triclinic C22H32CoN2O10 (P1, triclinic) | r2SCAN+rVV10 | theoretical minimum direct band gap: 2.01 eV
Ni20Zn3P6 (Fm-3m) | r²SCAN | mean atoms-in-molecules (AIM) basin volume for Ni: 11.0 Å³ | mean atoms-in-molecules (AIM) basin volume for Zn: 12.0 Å³ | mean atoms-in-molecules (AIM) basin volume for P: 11.8 Å³